Computed values

A Ga atom (with a share of the trapped electrons; neighbours O at 1.86, 1.91 and 2.17 Å; nearest metal Ga at 2.53 Å; 2.53 Å from the defect) at interstitial H (charge -1; as a hydroxyl; nearest metals Zn at 2.4 Å, Zn at 2.5 Å, Ga at 2.5 Å, Zn at 2.9 Å and Zn at 3.1 Å) in a-InGaZnO4 model prepared by cooling at 270 K/ps was studied in r2SCAN ΔSCF (remark: not checked against measurements; a learned potential made the glass; metals trap two of the electrons, and in HSE06 such forms are almost never as stable as charge +1; without the cell's charged background, about 0.2 eV higher per unit of positive charge), where its Ga 2p XPS binding energy shift vs. the mean over Ga atoms in the defect-free film equals -0.37 eV.